W3Re (Pm-3n): theory against experiment

Band gap. Calculations give 0.00 eV with revPBE, 0.00 eV with rSCAN, 0.00 eV with optB88-vdW, 0.00 eV with DFT-r2SCAN, 0.00 eV with DFT-PBE, 0.00 eV with DFT-PBEsol and 0.00 eV with RPBE. Experiment gives 0 eV (A15, a metal, no gap).